formula & space group & theory & bulk modulus [GPa] \\
\hline
CoNiB2 & C2/m & PBEsol & 304 \\
ordered In0.5Al0.5S & P-1 & PBEsol & 24 \\
CoPdNi3 & Cm & PBEsol & 222 \\
CrZrTaC3 & Imm2 & MACE-MPA-0 (machine-learned potential) & 262 \\
YSc3Ni4 & R-3m & PET-OMat-S (machine-learned potential) & 90 \\
YPSe4 & P-1 & PET-MAD-S 1.6+D3(BJ) (machine-learned potential) & 22 \\
NbMoN & P3m1 & PBEsol & 255 \\
SrLaO4 & C2/m & r2SCAN & 77 \\